{"compound": "a-InGaZnO4 cooled at a rate of 270 × 10¹² K/s", "system": "Zn atom (bonded to 5 O; to 4 O without the defect; 2.60 Å from the defect) at interstitial H (charge -1; as a hydroxyl; nearest metals Ga at 2.5 Å, Zn at 2.6 Å, Ga at 2.6 Å, In at 2.8 Å and Ga at 3.0 Å)", "method": "r2SCAN meta-GGA", "remark": "not checked against measurements; a learned potential made the glass; metals trap two of the electrons, and in HSE06 such forms are almost never as stable as charge +1; includes a lasting rearrangement of the glass; without the cell's charged background, about 0.2 eV higher per unit of positive charge; with the core hole its sign may differ", "initial-state zinc 1s core-electron binding energy minus its mean value in the film without defects [eV]": 0.51, "defect-induced initial-state shift in the Zn 1s binding energy of the same atom [eV]": 0.50}
{"compound": "non-crystalline In-Zn oxide of metal composition In:Zn = 1:3", "system": "Zn atom (bonded to 4 O; 3.60 Å from the defect) at an O vacancy holding one H (charge +1; as H on metal; the missing O was bonded to 2 In and 1 Zn; nearest metals Zn at 1.8 Å, In at 2.1 Å, Zn at 2.7 Å, In at 2.7 Å and Zn at 2.9 Å)", "method": "r2SCAN meta-GGA", "remark": "not checked against measurements; a learned potential made the glass; includes a lasting rearrangement of the glass; without the cell's charged background, about 0.2 eV higher per unit of positive charge; with the core hole its sign may differ", "initial-state zinc 1s core-electron binding energy minus its mean value in the film without defects [eV]": -0.07, "defect-induced initial-state shift in the Zn 1s binding energy of the same atom [eV]": 0.09}